{"compound": "monoclinic Zr2HfMn2S8", "space_group": "C2/m, #12", "method": "GAM", "net spin moment [μ_B/atom]": 0.77}
{"compound": "triclinic ordered W0.5Mo0.5S0.25Te1.75", "space_group": "P1, #1", "method": "HSE06", "calculated largest energy gap near the Fermi level [eV]": 0.970, "calculated HOMO-LUMO gap [eV]": 0.970}
{"compound": "(100) monoclinic Pd2La2Mg3 surface", "space_group": "C2/m, #12", "system": "9.6-Å-thick slab", "method": "r2SCAN", "average nearest-neighbour interatomic distance [Å]": 2.763, "distance between the top and bottom atomic planes of the slab [Å]": 7.726, "shortest interatomic distance [Å]": 2.665}
{"compound": "wolframite-type MoZnO4", "system": "Pd_Zn defect, 1/4 substitution", "method": "PBEsol+DMFT", "maximum long-time d-shell magnetic moment in the paramagnetic phase [μ_B]": 1.494, "maximum short-time (τ = 0) d-shell moment [μ_B]": 1.647}